a-InGaZnO4 (cooling rate 3 K/ps), In atom (bonded to 4 O; 2.66 Å from the defect) at interstitial H (charge +1; as a hydroxyl; nearest metals Zn at 2.4 Å, Zn at 2.5 Å, In at 2.7 Å, Ga at 2.7 Å and Zn at 2.8 Å) | LAK on r²SCAN geometries (remark: such values missed their lab check, which had only other elements; a learned potential made the glass; includes a lasting rearrangement of the glass) | ¹¹⁵In quadrupolar coupling constant C_Q -293 MHz